DFT results

compound & space group & case & method & remark & ⁹¹Zr isotropic hyperfine coupling constant [MHz] \\
\hline
monoclinic zirconium(IV) oxide & P2$_{1}$/c, No. 14 & Ta–N defect pair (TaZr–NO), charge -1, spin 1/2, on the O site with 4 Zr at a mean 2.21 Å, about C1 symmetry, nucleus: Zr with 6 O at 2.07 to 2.32 Å and 1 N at 2.19 Å, 3.26 Å from the atom with the most spin & r²SCAN on HSE06 geometries & hardly checked against measurements for such a metal; the isotropic part is numerically unsure by about 3 MHz; the isotropic part lacks core polarization; in a test radical the isotropic part was over 25% off the all-electron value & 15.5 \\